Simulation summary

| Crystal | Symmetry | Case | Functional | Result |
|---|---|---|---|---|
| ordered MoTe$_{0.5}$Se$_{1.5}$ | - | freestanding sheet | DFT (PBEsol) | mean distance to the nearest neighbour 2.556 Å; height between the outermost atoms 3.716 Å; lattice constant a 3.262 Å; lattice constant b 6.052 Å; mean distance from Te to its 3 nearest neighbours 2.795 Å; mean distance from Se to its 3 nearest neighbours 2.538 Å |
| CoCuAs$_4$ (1 1 0) | No. 2 | 8.7 Å film | DFT (PBE) | mean distance to the nearest neighbour 2.341 Å; distance between the film's outermost nuclei 6.763 Å; shortest distance between two atoms 2.285 Å |